Simulation summary

[r2SCAN+rVV10//rev-vdW-DF2] MoAl3 (C2/m, #12): ΔEf = -0.35 eV/atom
[transition-state theory on HSE06-D3(BJ)//r2SCAN+rVV10] clean stepped Si(001)-2×1 with rebonded SB steps, reaction Si3H8(g) → SiH(SiH3)2* + H* (dissociative adsorption) at two neighbouring rebonded atoms at a step's foot (bare Si and bare Si), 4.73 nm² slab cell (remark: r2SCAN+rVV10 missed its lab check on barriers; other bonds change too; the steps were kept buckled, though a level form with spins is lower in some methods): decadic logarithm of the rate per available site in 1/s, from the gas phase over the barrier, at 1 Torr and 1000 °C = 4.5, common logarithm of the rate constant in s⁻¹ for the adsorbed reactant to cross the barrier at 400 °C = 11.4, common logarithm of the rate constant in s⁻¹ for the adsorbed reactant to cross the barrier at 600 °C = 11.7, common logarithm of the rate constant in s⁻¹ for the adsorbed reactant to cross the barrier at 800 °C = 11.9, common logarithm of the rate constant in s⁻¹ for the adsorbed reactant to cross the barrier at 1000 °C = 12.0
[DFT-r2SCAN] InAs (F-43m), in tension along [111], other stresses relaxed (remark: this method missed its lab check): ideal tensile strength (first maximum of the true stress) = 10.4 GPa, σ_ideal/E = 0.110
[DFT-r2SCAN] monoclinic HfO2 (P2_1/c, #14), Li-on-Hf substitution (LiHf), spin-polarized, total moment 3 μB at charge state +2 and 2 μB at charge state +1 (remark: the same atoms are lower as another defect; the spin is unsure; one charge would lose its carrier to a band; depends on the cell's size; the host itself traps this carrier about as well; this method missed its lab check): trap level Et − Ev (+1/+2) = -0.18 eV, trap depth Ec − Et (+1/+2) = 4.76 eV
[RPBE] Mo at the Σ5 symmetric tilt grain boundary on the (310) plane with [001] tilt axis in fcc Ir, 0.94 nm² per solute atom (remark: the same calculation in r2SCAN missed its lab check): minimum segregation energy over all sites, relative to a substitutional site in bulk Ir (negative if bound) = -0.26 eV
[r2SCAN+rVV10] otherwise H-terminated Si(001)-(2×1) with rebonded SB steps, reaction AsH3(g) → AsH2* + H* (dissociative adsorption; AsH2 goes to the Si atom and H to the Ge atom) at two neighbouring rebonded atoms at a step's foot (bare Si and bare Ge), 4.73 nm² slab cell: R(As-Si) in the transition-state geometry, new bond = 2.38 angstrom, R(H-Ge) in the transition-state geometry, new bond = 2.19 angstrom, transition-state interatomic distance of the As–H bond broken in the reaction = 1.61 angstrom, lower-bound estimate of the transition structure's imaginary frequency = 124 cm⁻¹
[ωB97M-V/SMD//B3LYP-D4 with 12 explicit outer waters] uncharged aqueous species [TaO(C2HO4)(C2O4)(H2O)2], pentagonal bipyramidal, singlet, ligand bound by 4 carboxyl O, protonated at carboxyl O; ligand, in any protonation state: oxalate: Σq_IAO(outer H2O) = 0.26 e
[r2SCAN-D4//PBE0-D3(BJ)] gas-phase reaction AlH3(NEtMe2) → AlH(NEtMe2) + H2 (remark: not checked against measurements): one-step enthalpy of the transition state relative to the reactants at 298 K = 248.6 kJ mol⁻¹
[LAK on r2SCAN geometries] a-InGaZnO4, Zn atom (bonded to 4 O; 3.83 Å from the defect) (the higher in coupling of 2 such) at an O vacancy holding two H (charge +2; as one H on metal and a hydroxyl; the missing O was bonded to 3 In and 1 Ga; nearest metals In at 2.1 Å, In at 2.2 Å, Ga at 2.3 Å, In at 2.4 Å and Ga at 3.4 Å) (remark: such values missed their lab check; a learned potential made the glass): ⁶⁷Zn quadrupolar coupling constant C_Q = 44.0 MHz
[ωB97M-V/SMD//B3LYP-D4] the first transition state in the aqueous cleavage of the Si-O bond of Si(OSiH3)2(OH)-OSiH3 (a cluster model of SiO2) by water (helped by ethylenediamine), 3 further explicit waters, etchant at 1 mol/L, associative path; at this point: Si-O forms and H transfer: Wiberg bond index (WBI) for the Si-O bond to the departing group = 0.56, intrinsic atomic orbital partial charge on the central silicon atom = 1.83 e, IAO-derived partial atomic charge on the O being displaced = -1.01 e, Si-O Wiberg bond order (forming bond) = 0.34
[PBE0-D3(BJ)/SMD//B3LYP-D4 with no outer waters] aqueous conversion of [Zn(C3H4N2)(OH)(H2O)3]⁺ (trigonal bipyramidal, singlet, ligand bound by 1 ring N, protonated at ring N) to [Zn(C3H4N2)(OH)(H2O)2]⁺ (tetrahedral, singlet, ligand bound by 1 ring N, protonated at ring N), balanced by liquid water; ligand, in any protonation state: pyrazole (remark: not checked against measurements): standard Gibbs energy difference (products − reactants) at 25 °C = -3.1 kJ mol⁻¹
[DD-PBE0 on HSE06 geometries] β-Si3N4 (P63/m), vacancy of N, charge +2, spin 1/2, on the N site with 3 Si at a mean 1.73 Å, about Cs symmetry, nucleus: N with 3 Si at 1.68 to 1.76 Å, 4.71 Å from the atom with the most spin (remark: this charge is never the stable one): ¹⁴N Fermi contact hyperfine constant = 12.0 MHz, ¹⁴N anisotropic hyperfine constant b (A∥ = a + 2b) = 2.07 MHz, ¹⁴N nuclear quadrupole coupling constant = -1.91 MHz, net spin within the atom's Voronoi cell = 0.041 electrons